Simulation summary

Compound, Symmetry, Case, Theory, Mean distance to the nearest neighbour [Å], Distance between the film's outermost nuclei [Å], Shortest distance between two atoms [Å]
TiPdSi2(0 1 0) surface, "P2_1/m, #11", slab thickness = 7.0 Å, DFT-PBEsol, 2.418, 5.647, 2.318
Hf3CN2, C2/m, "(100) surface, 14.6 Å film", DFT-PBE, 2.223, 12.84, 2.160
MnNiZn2(1 1 0) surface, "P4/mmm, #123", slab thickness = 7.4 Å, DFT (LDA), 2.432, 5.700, 2.386
ScTlSe2(11-20) surface, "R-3m, #166", slab thickness = 5.9 Å, DFT-PBEsol, 2.735, 4.324, 2.540